First-principles data

Hg2ZnS3 [Cc] was studied in r2SCAN+rVV10, where its magnetic moment per atom equals 0.0 μ_B/atom.
Within r²SCAN, O5Sn2Zn [Cmcm] is found to have a magnetic moment per atom of 0.0 μ_B/atom.